With PBEsol, we obtain for Si: the Si(001) surface with 1 B, 2 P and 1 H added, structure 85eec0 a net change in energy since the start of -0.85 eV.